First-principles data

## HfZrS4 (space group Cm, monoclinic)
PET-OMAD-S+D3(BJ) (machine-learned potential) results
atomic volume: 20.7 Å^3/atom